Simulation summary

Crystal & Space group & Functional & Mixing enthalpy with respect to Cm InGaAl$_4$Sb$_6$ and Cm InGaAl$_4$As$_6$ [meV atom⁻¹] \\
\hline
Al4As5GaInSb & Cm, No. 8 & GAM & 22.75 \\